When gaseous Mg(OH)(Me-amd) (name: (N,N'-dimethylacetamidinato)(hydroxo)magnesium) is calculated with binary-encounter-Bethe (BEB) theory on Hartree-Fock orbitals with an ωB97M-V threshold (remark: not checked against measurements), the ionization rate constant Kiz for Maxwellian electrons at Te = 2 eV is 5.9e-16 m³/s, the ionization rate constant Kiz for Maxwellian electrons at Te = 3 eV is 3.9e-15 m³/s, the ionization rate constant Kiz for Maxwellian electrons at Te = 5 eV is 2.3e-14 m³/s and the ionization rate constant Kiz for Maxwellian electrons at Te = 10 eV is 1.2e-13 m³/s.
When gaseous GaMe(nBu) (name: butyl(methyl)gallium) is calculated with binary-encounter-Bethe (BEB) theory on G0W0 levels//ωB97X-D3(BJ) (remark: not checked against measurements), the ionization rate constant Kiz for Maxwellian electrons at Te = 2 eV is 9.2e-16 m³/s, the ionization rate constant Kiz for Maxwellian electrons at Te = 3 eV is 5.4e-15 m³/s, the ionization rate constant Kiz for Maxwellian electrons at Te = 5 eV is 2.9e-14 m³/s and the ionization rate constant Kiz for Maxwellian electrons at Te = 10 eV is 1.4e-13 m³/s.
When gaseous In(tBu)2 (name: bis(tert-butyl)indium) is calculated with binary-encounter-Bethe (BEB) theory on G0W0 levels//ωB97X-D3(BJ) (remark: not checked against measurements), the ionization rate constant Kiz for Maxwellian electrons at Te = 2 eV is 1.6e-15 m³/s, the ionization rate constant Kiz for Maxwellian electrons at Te = 3 eV is 9e-15 m³/s, the ionization rate constant Kiz for Maxwellian electrons at Te = 5 eV is 4.7e-14 m³/s and the ionization rate constant Kiz for Maxwellian electrons at Te = 10 eV is 2.2e-13 m³/s.
We ran binary-encounter-Bethe (BEB) theory on G0W0 levels//ωB97X-D3(BJ) on gaseous Ga(OSiH3) (name: (siloxo)gallium) (remark: not checked against measurements) and found that its ionization rate constant Kiz for Maxwellian electrons at Te = 2 eV is 2.5e-16 m³/s, its ionization rate constant Kiz for Maxwellian electrons at Te = 3 eV is 2.1e-15 m³/s, its ionization rate constant Kiz for Maxwellian electrons at Te = 5 eV is 1.3e-14 m³/s and its ionization rate constant Kiz for Maxwellian electrons at Te = 10 eV is 6.7e-14 m³/s.
When gaseous ZnEt2(OMe2) (name: (dimethyl ether)diethylzinc) is calculated with binary-encounter-Bethe (BEB) theory on G0W0 levels//ωB97X-D3(BJ) (remark: not checked against measurements), the ionization rate constant Kiz for Maxwellian electrons at Te = 2 eV is 6.8e-16 m³/s, the ionization rate constant Kiz for Maxwellian electrons at Te = 3 eV is 5e-15 m³/s, the ionization rate constant Kiz for Maxwellian electrons at Te = 5 eV is 3.1e-14 m³/s and the ionization rate constant Kiz for Maxwellian electrons at Te = 10 eV is 1.6e-13 m³/s.
We ran binary-encounter-Bethe (BEB) theory on G0W0 levels//ωB97X-D3(BJ) on gaseous LaCl3(PMe3) (name: trichloro(trimethylphosphine)lanthanum) (remark: not checked against measurements) and found that its ionization rate constant Kiz for Maxwellian electrons at Te = 2 eV is 8.2e-16 m³/s, its ionization rate constant Kiz for Maxwellian electrons at Te = 3 eV is 7e-15 m³/s, its ionization rate constant Kiz for Maxwellian electrons at Te = 5 eV is 4.5e-14 m³/s and its ionization rate constant Kiz for Maxwellian electrons at Te = 10 eV is 2.2e-13 m³/s.
When gaseous Mo(NtBu)Me (name: (tert-butylimido)(methyl)molybdenum) is calculated with binary-encounter-Bethe (BEB) theory on G0W0 levels//ωB97X-D3(BJ) (remark: not checked against measurements), the ionization rate constant Kiz for Maxwellian electrons at Te = 2 eV is 1.2e-15 m³/s, the ionization rate constant Kiz for Maxwellian electrons at Te = 3 eV is 7.4e-15 m³/s, the ionization rate constant Kiz for Maxwellian electrons at Te = 5 eV is 4e-14 m³/s and the ionization rate constant Kiz for Maxwellian electrons at Te = 10 eV is 1.8e-13 m³/s.
We ran binary-encounter-Bethe (BEB) theory on G0W0 levels//ωB97X-D3(BJ) on gaseous COF2 (name: carbonyl fluoride) (remark: not checked against measurements) and found that its ionization rate constant Kiz for Maxwellian electrons at Te = 2 eV is 1.2e-17 m³/s, its ionization rate constant Kiz for Maxwellian electrons at Te = 3 eV is 2e-16 m³/s, its ionization rate constant Kiz for Maxwellian electrons at Te = 5 eV is 2.4e-15 m³/s and its ionization rate constant Kiz for Maxwellian electrons at Te = 10 eV is 2e-14 m³/s.
When gaseous PO(OH)2 (name: dihydroxooxophosphorus) is calculated with binary-encounter-Bethe (BEB) theory on G0W0 levels//ωB97X-D3(BJ) (remark: not checked against measurements), the ionization rate constant Kiz for Maxwellian electrons at Te = 2 eV is 1.1e-16 m³/s, the ionization rate constant Kiz for Maxwellian electrons at Te = 3 eV is 1e-15 m³/s, the ionization rate constant Kiz for Maxwellian electrons at Te = 5 eV is 7.9e-15 m³/s and the ionization rate constant Kiz for Maxwellian electrons at Te = 10 eV is 4.7e-14 m³/s.
When gaseous GaMeEt (name: ethyl(methyl)gallium) is calculated with binary-encounter-Bethe (BEB) theory on G0W0 levels//ωB97X-D3(BJ) (remark: not checked against measurements), the ionization rate constant Kiz for Maxwellian electrons at Te = 2 eV is 7.5e-16 m³/s, the ionization rate constant Kiz for Maxwellian electrons at Te = 3 eV is 4.2e-15 m³/s, the ionization rate constant Kiz for Maxwellian electrons at Te = 5 eV is 2.2e-14 m³/s and the ionization rate constant Kiz for Maxwellian electrons at Te = 10 eV is 1e-13 m³/s.